Simulation summary

formula, symmetry, functional, result
Pd2AuSn2, "P3m1, No. 156", LDA, volumetric mass density 11.53 g/cc; energy above the lowest-energy combination of other phases 48 meV per atom; electronic DOS g(EF) 0.30 per eV per atom
CaGaP(0 0 1) surface, "Pnma, No. 62", r2SCAN, E_vac − EF 3.98 eV
wurtzite-derived zinc silicon nitride, -, G₀W₀@r2SCAN (with r2SCAN's spin-orbit coupling added), "calculated min. direct gap (G0W0, incl. SOC) 5.55 eV; calculated offset of the smallest direct gap above the band gap in G0W0 with SOC 0.32 eV"
ScCrB4, "Pbam, No. 55", r2SCAN, incompressibility 218 GPa